Computed values

r²SCAN+rVV10 gives a bilayer of GaSe-type GaInS2 (S-In-Ga-S from the bottom) on ZrS2 in AbC BccB stacking (sites lettered from the bottom, anions in capitals, strained to a common lattice) (remark: not checked against measurements) an energy relative to AbC AbbA stacking of 9.06 meV per unit cell, an interlayer distance between facing atomic planes of 3.114 Å, a dipole potential step (upper vacuum relative to lower vacuum) of 416.3 mV, a rigid-layer shear mode frequency of 14.0 cm⁻¹, a layer-breathing phonon frequency with the layers treated as rigid of 33.0 cm⁻¹ and a Δne transferred from the lower to the upper layer of 0.09 ×10¹² cm⁻².